DFT results

reaction CH3OH* → CH2OH* + H* on Ru(0001) precovered with 1.3 COD per nm², 1.59 nm² cell, cod: 1,5-cyclooctadiene; harmonic transition-state theory on rev-vdW-DF2 (remark: this method missed its lab check on clean surfaces' barriers; any barrier to entering the layer is left out); log10 of the reactive sticking coefficient at 300 °C, neglecting site blocking by the layer: -4.4